## Ru(0001) with a quarter monolayer of atomic oxygen adsorbed at hcp hollows in a (2×2) arrangement, surface Ru atom (bonded to 9 Ru, and to N of the adsorbate; 1.1 Å below the adsorbate-free surface's top heavy atom; one of 2 alike) beside intact adsorbed Mo(NMe2)4, θ = 0.99 nm⁻²
r2SCAN ΔSCF on r2SCAN+rVV10 geometries results
remark: its lab check passed, but had no case like this; partly dissociated, with a bond stretched by over 18%
Ru 3d5/2 binding energy (referenced to the Fermi level, calibrated to one measured line): 279.67 eV
Ru 3d5/2 CLS relative to the substrate component: -0.32 eV
ΔBE_initial(Ru 3d5/2) vs. substrate peak: -0.28 eV
final-state contribution to the Ru 3d5/2 core-level shift relative to the substrate peak: -0.04 eV